r²SCAN+rVV10 predicts that glassy La$_{23.9}$Hf$_{13.4}$O$_{62.7}$ (remark: a learned potential made the glass) has a density of 7.231 g/cm³, a Young's modulus of 94.3 GPa, a mean coordination of the cations of 6.45, a mean bond length of 2.341 Å and a formation energy of -3.74 eV/atom.

r²SCAN+rVV10 gives glassy Si$_{19.5}$B$_{12.8}$Zr$_{3.2}$O$_{64.5}$ (remark: a learned potential made the glass) a density of 2.302 g/cm³, a Young's modulus of 46.3 GPa, a mean coordination of the cations of 3.75, a mean bond length of 1.595 Å and a formation energy of -2.87 eV/atom.

r²SCAN+rVV10 gives amorphous Si56Y30Al14 oxide (remark: a learned potential made the glass) a density of 3.406 g/cm³, a Young's modulus of 97.3 GPa, a mean coordination of the cations of 4.79, a mean bond length of 1.934 Å and a formation energy of -3.27 eV/atom.

r²SCAN+rVV10 gives amorphous Si46Al30Ca24 oxide (remark: a learned potential made the glass) a density of 2.676 g/cm³, a Young's modulus of 74.9 GPa, a mean coordination of the cations of 4.63, a mean bond length of 1.935 Å and a formation energy of -3.16 eV/atom.